Simulation summary

DFT-r2SCAN predicts that Y3Ni7Al2 (R-3m) has a main component V_zz of the EFG tensor at Al of -2.28 ×10²¹ V/m², a (V_xx − V_yy)/V_zz at the Al site of 0.00, a magnitude of C_Q(Al) of 8.09 MHz and a highest zero-field quadrupole resonance frequency of the Al nuclei of 2.43 MHz.
DFT-r2SCAN predicts that rhombohedral Na3Pu3SnS8 (#166) has a main component V_zz of the EFG tensor at Na of -0.21 ×10²¹ V/m², a (V_xx − V_yy)/V_zz at the Na site of 0.43, a magnitude of C_Q(Na) of 0.532 MHz, a highest zero-field quadrupole resonance frequency of the Na nuclei of 0.274 MHz, a main component V_zz of the EFG tensor at Sn of -1.32 ×10²¹ V/m² and a (V_xx − V_yy)/V_zz at the Sn site of 0.00.
r2SCAN+rVV10 predicts that La3YSb3 (C2) has a main component V_zz of the EFG tensor at Y of -1.27 ×10²¹ V/m² and a (V_xx − V_yy)/V_zz at the Y site of 0.58.
r2SCAN+U gives orthorhombic CoFeO(PO4) (#62) a main component V_zz of the EFG tensor at P of -1.15 ×10²¹ V/m² and a (V_xx − V_yy)/V_zz at the P site of 0.28.
r2SCAN+rVV10 predicts that orthorhombic In3PTe3 (#31) has a main component V_zz of the EFG tensor at P of -0.76 ×10²¹ V/m² and a (V_xx − V_yy)/V_zz at the P site of 0.98.
r2SCAN+rVV10 gives triclinic Tl2SnS3 (#2) a main component V_zz of the EFG tensor at Sn of 11.7 ×10²¹ V/m² and a (V_xx − V_yy)/V_zz at the Sn site of 0.90.
DFT-r2SCAN predicts that hexagonal CoSn (#194) has a main component V_zz of the EFG tensor at Co of 1.04 ×10²¹ V/m², a (V_xx − V_yy)/V_zz at the Co site of 0.15, a magnitude of C_Q(Co) of 10.6 MHz, a highest zero-field quadrupole resonance frequency of the Co nuclei of 2.26 MHz, a main component V_zz of the EFG tensor at Sn of 15.6 ×10²¹ V/m² and a (V_xx − V_yy)/V_zz at the Sn site of 0.07.
DFT-r2SCAN predicts that hexagonal Hf3FeAl3Si2 (#189) has a main component V_zz of the EFG tensor at Al of -2.23 ×10²¹ V/m², a (V_xx − V_yy)/V_zz at the Al site of 0.15, a magnitude of C_Q(Al) of 7.92 MHz, a highest zero-field quadrupole resonance frequency of the Al nuclei of 2.37 MHz, a main component V_zz of the EFG tensor at Si of -1.72 ×10²¹ V/m² and a (V_xx − V_yy)/V_zz at the Si site of 0.00.
DFT-r2SCAN predicts that monoclinic FeZr4S8 (#12) has a main component V_zz of the EFG tensor at Fe of 5.24 ×10²¹ V/m² and a (V_xx − V_yy)/V_zz at the Fe site of 0.77.
DFT-r2SCAN predicts that tetragonal PrAlGe (#109) has a main component V_zz of the EFG tensor at Al of -0.49 ×10²¹ V/m², a (V_xx − V_yy)/V_zz at the Al site of 0.55, a magnitude of C_Q(Al) of 1.74 MHz, a highest zero-field quadrupole resonance frequency of the Al nuclei of 0.495 MHz, a main component V_zz of the EFG tensor at Ge of -2.64 ×10²¹ V/m² and a (V_xx − V_yy)/V_zz at the Ge site of 0.67.
r2SCAN+U gives monoclinic Li2CuPtO4 (#10) a main component V_zz of the EFG tensor at Cu of -10.9 ×10²¹ V/m², a (V_xx − V_yy)/V_zz at the Cu site of 0.19, a magnitude of C_Q(Cu) of 58.1 MHz and a highest zero-field quadrupole resonance frequency of the Cu nuclei of 29.2 MHz.
r2SCAN+rVV10 gives monoclinic ThIBr3 (#12) a main component V_zz of the EFG tensor at Th of 11.2 ×10²¹ V/m², a (V_xx − V_yy)/V_zz at the Th site of 0.50, a magnitude of C_Q(Th) of 843 MHz, a highest zero-field quadrupole resonance frequency of the Th nuclei of 242 MHz, a main component V_zz of the EFG tensor at I of -19.8 ×10²¹ V/m² and a (V_xx − V_yy)/V_zz at the I site of 0.47.
r2SCAN+rVV10 gives rhombohedral PbGe3Br8 (#166) a main component V_zz of the EFG tensor at Pb of 5.09 ×10²¹ V/m², a (V_xx − V_yy)/V_zz at the Pb site of 0.00, a main component V_zz of the EFG tensor at Ge of 1.04 ×10²¹ V/m², a (V_xx − V_yy)/V_zz at the Ge site of 0.10, a magnitude of C_Q(Ge) of 4.94 MHz and a highest zero-field quadrupole resonance frequency of the Ge nuclei of 0.823 MHz.
DFT-r2SCAN gives monoclinic Zr2TiSe4 (#12) a main component V_zz of the EFG tensor at Zr of -5.40 ×10²¹ V/m², a (V_xx − V_yy)/V_zz at the Zr site of 0.15, a magnitude of C_Q(Zr) of 23.0 MHz, a highest zero-field quadrupole resonance frequency of the Zr nuclei of 6.86 MHz, a main component V_zz of the EFG tensor at Ti of -4.95 ×10²¹ V/m² and a (V_xx − V_yy)/V_zz at the Ti site of 0.83.
r2SCAN+rVV10 gives monoclinic TlAgZrSe3 (#11) a main component V_zz of the EFG tensor at Tl of 4.71 ×10²¹ V/m², a (V_xx − V_yy)/V_zz at the Tl site of 0.93, a main component V_zz of the EFG tensor at Ag of -1.30 ×10²¹ V/m², a (V_xx − V_yy)/V_zz at the Ag site of 0.65, a main component V_zz of the EFG tensor at Zr of -3.96 ×10²¹ V/m² and a (V_xx − V_yy)/V_zz at the Zr site of 0.60.
DFT-r2SCAN predicts that tetragonal NbTcO4 (#109) has a main component V_zz of the EFG tensor at Nb of -7.38 ×10²¹ V/m², a (V_xx − V_yy)/V_zz at the Nb site of 0.72, a magnitude of C_Q(Nb) of 57.1 MHz, a highest zero-field quadrupole resonance frequency of the Nb nuclei of 9.11 MHz, a main component V_zz of the EFG tensor at Tc of 0.93 ×10²¹ V/m² and a (V_xx − V_yy)/V_zz at the Tc site of 0.19.